{"compound": "SrAu2Zn9", "space_group": "I41/amd", "system": "197Au Mössbauer spectrum", "method": "r2SCAN meta-GGA", "quadrupole splitting ΔEQ of Au [mm/s]": 1.53, "gold electric field gradient (Vzz) [×10²¹ V/m²]": 14.2, "asymmetry parameter η of the Au EFG tensor": 0.24}